amorphous InGaZnO4 of low density (5.24 g/cm³), Ga atom (bonded to 4 O; 3.81 Å from the defect) at interstitial H (charge +1; as a hydroxyl; nearest metals Ga at 2.4 Å, Ga at 2.5 Å, Ga at 2.5 Å, Ga at 2.6 Å and Zn at 2.8 Å) by r2SCAN meta-GGA (remark: not checked against measurements; a learned potential made the glass; without the cell's charged background, about 0.2 eV higher per unit of positive charge; with the core hole its sign may differ) -> initial-state Ga 1s binding energy relative to the average for gallium in the defect-free film 0.08 eV, ΔEB(Ga 1s, initial state) with respect to the same site in the defect-free cell 0.03 eV